Compound & Symmetry & System & Theory & Result \\
\hline
cubic nickel monoaluminide & No. 221 & (100) equi-biaxial tensile straining with free Poisson relaxation perpendicular to the plane & r²SCAN & d(Ni–Ni) of the most stretched bond at a biaxial strain of 0% 2.860 Å; d(Ni–Ni) of the most stretched bond at a biaxial strain of 0.8% 2.883 Å; d(Ni–Ni) of the most stretched bond at a biaxial strain of 2% 2.918 Å; d(Ni–Ni) of the most stretched bond at a biaxial strain of 4% 2.975 Å; d(Ni–Ni) of the most stretched bond at a biaxial strain of 6% 3.032 Å \\
orthorhombic nickel monosilicide & No. 62 & MnP-type cell with c > a > b, balanced biaxial tensile strain in (010), normal direction unconstrained & r²SCAN & d(Ni–Ni) of the most stretched bond at a biaxial strain of 0% 2.644 Å; d(Ni–Ni) of the most stretched bond at a biaxial strain of 0.8% 2.664 Å; d(Ni–Ni) of the most stretched bond at a biaxial strain of 2% 2.694 Å; d(Ni–Ni) of the most stretched bond at a biaxial strain of 2.5% 2.707 Å; d(Ni–Ni) of the most stretched bond at a biaxial strain of 2.8% 2.713 Å; d(Ni–Ni) of the most stretched bond at a biaxial strain of 3% 2.720 Å \\